Computed values

Within r2SCAN+rVV10, the reaction O-TaCl4* + H2 → O-TaHCl3* + HCl (co-reactant's ligand exchange; following O-H* + TaCl5 → O-TaCl4* + HCl; the grafted Ta is bonded to one O and one OH of the surface) on (101) face of α-cristobalite (SiO₂) bearing 4.9 single silanols (≡Si–OH) per square nanometre (simulation box cross-sectional area: 1.63 nm2) is found to have a length of the new Ta-H bond in the product of 1.73 Å.